Computed values

MACE-MPA-0 (machine-learned potential) run on monoclinic SiGe (Cm), +0.8% biaxial strain in the (010) plane finished: average volume per atom = 22.0 Å³/atom
DFT (PBEsol) run on tetragonal HfSiS (P4/nmm), -1% biaxial strain in the (001) plane (remark: without LO-TO splitting) finished: highest phonon wavenumber at q = 0 (without LO–TO splitting) = 391 1/cm
HSE06@PBE run on WMoSe4, sheet, +0.75% uniaxial strain in its plane, at right angles to a shortest lattice vector finished: theoretical energy band gap = 2.08 eV
HSE06@PBE run on Zr3Cl4F2, sheet, +1.5% uniaxial strain in its plane, at right angles to a shortest lattice vector, other dimensions held finished: theoretical smallest valence-to-conduction band gap at the same k-point = 1.863 eV
PW91 run on Cu3TeS3Cl (R3m), +1% biaxial strain in the (11-20) plane (remark: doubtful) finished: directional harmonic mean hole mass ⟨1/m_h*⟩⁻¹ = 0.960 m0
GFN1-xTB (tight binding) run on trigonal Sn3SiGe4 (P3m1) finished: average volume per atom = 27.3 Å³/atom
PET-OMat-S (machine-learned potential) run on monoclinic MgMnZnN3 (Cc), +1.2% biaxial strain in the (100) plane finished: average volume per atom = 11.9 Å³/atom
MACE-MPA-0 (machine-learned potential) run on trigonal HfSiCSn (P3m1) finished: formation energy from the elements = 0.33 eV/atom
DFT (PBEsol) run on IrCu7 (P4/mmm), -0.75% uniaxial strain along [110] finished: near-Fermi-level density of states (DOS, window half-width ≈ 0.2 eV) = 0.456 states/eV per atom, ΔE vs. the undeformed cell = 0.368 meV/atom, uniaxial stress (tension positive) = -1.342 GPa
TPSS run on hcp Re (P6_3/mmc) finished: near-Fermi-level density of states (DOS, window half-width ≈ 0.2 eV) = 0.841 states/eV per atom, mean magnitude of the group velocity on the Fermi surface = 5.468 10⁵ m/s
SCAN run on rhombohedral ZrSiO4 (R-3m) (remark: doubtful: it includes the strain energy of another functional's geometry) finished: formation energy from the elements = -3.10 eV/atom [experiment: ZrSiO4 (phase not stated): formation enthalpy = -2033.4 kJ/mol, or -3.5125 eV/atom (298 K)]
DFT (PBE) run on α-CaF2, -2% biaxial strain in the (001) plane (remark: doubtful: it includes the strain energy of another functional's geometry) finished: ΔE vs. the undeformed cell = 15.76 meV/atom